We ran PBE on Ga3PAs2 (No. 44) (in the unit cell of Ga3PSb2) and found that its lowest zone-center optical phonon frequency (negative if imaginary) is 80.11 cm^-1.